Simulation summary

At the rev-vdW-DF2 level, TiCp2 adsorbed on Al-terminated Al3Ti(110) (remark: a bond is so stretched that an adsorbate may be little more than its pieces; some starts fell apart, so it may be short-lived) shows a shortest bond from adsorbate Ti to surface Al of 2.75 Å, a shortest bond from adsorbate C to surface Al of 2.29 Å, a longest Ti-C bond length within the adsorbate of 2.44 Å and a longest C-C bond length within the adsorbate of 1.43 Å.